Simulation summary

Compound	System	Theory	Remark	Ideal coercive field from the steepest point of the switching energy profile, forward [MV/cm]	Intrinsic E$_c$ from the steepest slope of the path (backward) [MV/cm]
wurtzite GaN with Be on 8.33% of the cation sites and Sn on 8.33% of the cation sites	stress-free, one quasi-random Ga40Be4Sn4N48 cell, uniform polarization reversal through the layered hexagonal structure	r2SCAN+rVV10	this method missed its lab check; real films switch at far lower fields	33.6	33.5
cation-codoped polar orthorhombic Hf$_{0.5}$Zr$_{0.5}$O$_2$ containing Sc (12.5% of cation sites) and Mo (6.25% of cation sites)	zero stress, single Hf$_{13}$Zr$_{13}$Sc$_4$Mo$_2$O$_{64}$ SQS, homogeneous polarization switching via Pbcm, O ions crossing the cation planes	DFT (LDA)	the same calculation in r2SCAN+rVV10 missed its lab check; real films switch at far lower fields	17.3	16.5
polar orthorhombic (Pca21) Hf0.25Zr0.75O2 with Sc on 6.25% of the cation sites and compensating vacancies on 1.56% of the O sites	stress-free, one quasi-random Zr23Hf7Sc2O63 cell, uniform polarization reversal through the tetragonal structure	r2SCAN+rVV10	this method missed its lab check; real films switch at far lower fields	9.9	9.1
Ti-substituted Pca2₁ Hf$_{0.75}$Zr$_{0.25}$O$_2$, 3.12% of cation sites	stress-free, one Hf$_{23}$Zr$_8$TiO$_{64}$ SQS, homogeneous ferroelectric reversal along the tetragonal-mediated path	r2SCAN+rVV10	this method missed its lab check; real films switch at far lower fields	15.8	15.8
La-doped polar orthorhombic ZrO$_2$ (Pca2₁) with La on 6.25% of cation sites and charge-compensating vacancies on 1.56% of O sites	(111) epitaxial film, biaxial strain of -3%, alloy modelled by one Zr$_{30}$La$_2$O$_{63}$ SQS, spatially uniform switching where the spacer layers turn polar and the polar layers turn into spacers	r2SCAN+rVV10	this method missed its lab check; real films switch at far lower fields	9.2	4.0
Ce-substituted Pca2₁ HfO$_2$, 12.5% of cation sites	(111) film, 0% biaxial strain, Hf$_{28}$Ce$_4$O$_{64}$ SQS cell, homogeneous polarization switching via the tetragonal phase	DFT (LDA)	the same calculation in r2SCAN+rVV10 missed its lab check; real films switch at far lower fields	13.2	12.5
Tb-doped polar orthorhombic HfO$_2$ (Pca2₁) with Tb on 6.25% of cation sites and charge-compensating vacancies on 1.56% of O sites	zero stress, single Hf$_{30}$Tb$_2$O$_{63}$ SQS, homogeneous polarization switching via Pbcm, O ions crossing the cation planes	DFT (LDA)	the same calculation in r2SCAN+rVV10 missed its lab check; real films switch at far lower fields	19.1	18.7
cation-codoped polar orthorhombic Hf$_{0.5}$Zr$_{0.5}$O$_2$ containing Sc (6.25% of cation sites) and W (3.12% of cation sites)	stress-free, one Zr$_{15}$Hf$_{14}$Sc$_2$WO$_{64}$ SQS, homogeneous ferroelectric reversal along the tetragonal-mediated path	r2SCAN+rVV10	this method missed its lab check; real films switch at far lower fields	15.7	11.8